Simulation summary

PET-MAD-S 1.6 (machine-learned potential) predicts that a neutral Sr vacancy in SrAl3Si [I4mm] (45-atom cell, from the pure elements) has a formation energy of 2.41 eV.

PET-OMat-S (machine-learned potential) predicts that a neutral nickel-site vacancy (V_Ni) in Cs2 Ni1 Pt2 Se4 [Fmmm] (relative to the pure elements, supercell of 36 atoms) has a formation energy of 1.07 eV.

TM predicts that a neutral Si vacancy (4-fold site) in Ca2TaIr4Si3 [P-4m2] (30-atom cell, from the pure elements) (remark: doubtful: it includes the strain energy of another functional's geometry) has a formation energy of 3.32 eV.

DFT (r2SCAN) predicts that a neutral copper-site vacancy (V_Cu) in Cl4 Cu1 Li3 [R3m] (relative to the pure elements, supercell of 32 atoms) has a formation energy of -0.04 eV.

DFT-PBEsol predicts that a neutral tantalum-site vacancy (V_Ta) in Br6 Cs2 Ta1 [Fm-3m] (relative to the pure elements, supercell of 36 atoms) has a formation energy of 3.55 eV.

hybrid DFT (HSE06) predicts that a neutral germanium-site vacancy (V_Ge) (6-fold site) in Co1 Ge2 Pt1 [P21/m] (relative to the pure elements, supercell of 32 atoms) (remark: doubtful: it includes the strain energy of another functional's geometry) has a formation energy of 3.50 eV.

DFT (r2SCAN) gives a neutral tin-site vacancy (V_Sn) in Ag4 Bi1 Sn1 [F-43m] (relative to the pure elements, supercell of 24 atoms) a formation energy of 0.25 eV.

DFT (LDA) gives a neutral calcium-site vacancy (V_Ca) in Al2 Au4 Ca1 Sc1 [R-3m] (relative to the pure elements, supercell of 32 atoms) (remark: doubtful: it includes the strain energy of another functional's geometry) a formation energy of 3.86 eV.